Calculated properties

With MS0, we obtain for Pt2IrNb3 (P4/mmm) a volume per atom of 15.7 Å³ per atom.

With revTPSS, we obtain for Al3Ba2Ge (P-6m2) an average DOS within approximately ±0.2 eV of the Fermi level of 0.692 states/eV per atom.

With r2SCAN+rVV10, we obtain for InGeSbSe4 (R3m) a formation energy from the elements of -0.38 eV per atom.

With DFT-HSE06, we obtain for GaAl2As2Bi (I-4m2) a calculated band gap of 0.99 eV.

With DFT-r2SCAN, we obtain for cristobalite-type BAsO4 (I-4) (+2.4% isotropic strain within the (110) plane) a lowest zone-center optical phonon frequency (negative if imaginary) of 197.8 cm⁻¹, a Tr(κL)/3 at 300 K of 40.58 W/(m·K), a κph(300 K) perpendicular to the c axis of 41.52 W/(m·K), a c-axis component of the lattice thermal conductivity tensor at 300 K of 38.70 W/(m·K) and a directionally averaged lattice thermal conductivity at 300 K without isotope scattering of 40.69 W/(m·K).

With evGW0@r2SCAN, we obtain for MgSrCs2Br6 (Fm-3m) a calculated min. direct gap of 6.892 eV.

With r2SCAN+D4, we obtain for Ba2HgO2Br2 (C2/m) (+1.2% uniaxial strain along [001]) a strain energy Es of 0.523 meV per atom and a uniaxial tensile stress (negative in compression) of 0.523 GPa.

With TM, we obtain for CaPbS2 (R-3m) a CBM effective mass of 0.29 m_e.